Task: estimate the PET-OMAD-S (machine-learned potential) result for ZnSiAsBi (R3m, #160).
Answer: formation energy from the elements 0.06 eV/atom

Q: What does PBEsol give for Pt2Ge3 (Pnma, #62)?
A: The formation energy from the elements is -0.45 eV/atom.

Task: estimate the PBEsol result for Tl4SeS3 (Fmm2, #42).
Answer: formation energy from the elements -0.23 eV/atom

Task: estimate the PBEsol result for hexagonal niobium disilicide.
Answer: formation energy from the elements -0.66 eV/atom
Measurements on it find a formation enthalpy of -32.1 kcal/mol (298 K).

Task: estimate the PET-OMAD-S (machine-learned potential) result for Si3P4 (P63/m, #176).
Answer: formation energy from the elements 0.06 eV/atom

Q: What does PBE give for Si3GeSn2 (P3m1, #156)?
A: The formation energy from the elements is 0.12 eV/atom.

Q: What does AM05 give for Ti2CoAl3 (Pmm2) (remark: doubtful: it includes the strain energy of another functional's geometry)?
A: The formation energy from the elements is -0.39 eV/atom.

Task: estimate the PBE result for β-HgS (F-43m) (remark: doubtful: it includes the strain energy of another functional's geometry).
Answer: formation energy from the elements -0.15 eV/atom
When it is measured, the formation enthalpy is -53.6 kJ/mol, or -0.278 eV/atom (metacinnabar, 298 K).

Q: What does PBE+D3 give for MgCdZn2O4 (R3m, #160)?
A: The formation energy from the elements is -1.63 eV/atom.

Task: estimate the PBE result for YScInN3 (I4mm, #107).
Answer: formation energy from the elements -1.06 eV/atom

Q: What does PBEsol give for NaCu4S2O2 (P3m1, #156)?
A: The formation energy from the elements is -0.42 eV/atom.

Task: estimate the WC result for AlNi (C2/m, #12) (remark: doubtful: it includes the strain energy of another functional's geometry).
Answer: formation energy from the elements -0.59 eV/atom
In the lab, AlNi (B2, Pm-3m) shows a formation enthalpy of -120 kJ/mol.

Q: What does PBEsol give for Cu5Au4Zn3 (P321, #150) (remark: doubtful: it includes the strain energy of another functional's geometry)?
A: The formation energy from the elements is -0.05 eV/atom.

Task: estimate the MACE-MPA-0+D3(BJ) (machine-learned potential) result for Cd2Zn2TeSe3 (Fmm2, #42).
Answer: formation energy from the elements -0.55 eV/atom

Task: estimate the MACE-MPA-0 (machine-learned potential) result for TiGaCl6 (R3, #146) (remark: doubtful: it includes the strain energy of another functional's geometry).
Answer: formation energy from the elements -1.46 eV/atom

Q: What does PET-OMat-S (machine-learned potential) give for SnC3Si8 (C222)?
A: The formation energy from the elements is 0.32 eV/atom.